uncovered (111) face of rhodium, C atom (in C2H6In; bonded to 3 H and In; one of 2 alike) of the adsorbed product of the step InMe3 → InMe2* + Me*, adsorbed at an areal density of 1.01/nm² by PBEsol ΔSCF on r2SCAN+rVV10 geometries (remark: not checked against measurements; the product may have lower forms) => core-level C 1s binding-energy shift (relative to C bonded to 3 H and In in gaseous InMe3, after adding the adsorbate-free surface's work function) -1.31 eV